Calculated properties

Y2MgRu3 (P6_3/mmc) | r2SCAN | bulk modulus 123 GPa
Lu2MgGe2 (P4/mbm) | r2SCAN | bulk modulus 84 GPa
epsilon-NiIn | r2SCAN | bulk modulus 118 GPa
Cr4GeTe8 (F-43m) | r²SCAN+rVV10 | bulk modulus 41 GPa
ZnHPO4·H2O (P-1) | r²SCAN+rVV10 | bulk modulus 57 GPa
SrLaNi4Si2 (P-6m2) | r2SCAN | bulk modulus 96 GPa
TaNb (Pm-3m) | r2SCAN | bulk modulus 189 GPa
FePd6Cu (P4/mmm) | r2SCAN | bulk modulus 181 GPa
MnNb4O12 (P1) | r²SCAN+U | bulk modulus 90 GPa
ZrAu2Zn (Pmmn) | r2SCAN | bulk modulus 142 GPa
HgCd3Se4 (P-43m) | r²SCAN+rVV10 | bulk modulus 54 GPa
Sr3Rh2Zn (R-3c) | r2SCAN | bulk modulus 47 GPa
Zr2NbPd (P4/mmm) | r2SCAN | bulk modulus 136 GPa
SrNi4O8 (R-3m) | r²SCAN+U | bulk modulus 102 GPa
TmPdAl (Pnma) | r2SCAN | bulk modulus 110 GPa
Sr6ZnIn (I4/mmm) | r2SCAN | bulk modulus 18 GPa
Ta2Cu (I4/mcm) | r2SCAN | bulk modulus 213 GPa
AsOBr (C2) | r²SCAN+rVV10 | bulk modulus 14 GPa
Au2NbAl (P4/mmm) | r2SCAN | bulk modulus 170 GPa
YSc5P6 (C2/m) | r2SCAN | bulk modulus 100 GPa
ZrRh4Zn2Ge (P4/mmm) | r2SCAN | bulk modulus 201 GPa
Sc3GaN (Pm-3m) | r2SCAN | bulk modulus 119 GPa
Ti4TaRu5 (P4/mmm) | r2SCAN | bulk modulus 237 GPa
Hf2GaAl (Amm2) | r2SCAN | bulk modulus 128 GPa
CaCrB3O7 (Cmme) | r²SCAN+U | bulk modulus 194 GPa
Ba2Mg2Bi3 (C2/m) | r²SCAN+rVV10 | bulk modulus 34 GPa
ScZrAs2 (R-3m) | r2SCAN | bulk modulus 108 GPa
Na2NpGeO6 (P4_2/m) | r2SCAN | bulk modulus 67 GPa
SrAuAl (P2_13) | r2SCAN | bulk modulus 55 GPa
NiPtAs4 (P2_1/c) | r2SCAN | bulk modulus 136 GPa
CaCu2GaF8 (C2/m) | r2SCAN | bulk modulus 73 GPa
Fe3CoP4 (Pm) | r2SCAN | bulk modulus 187 GPa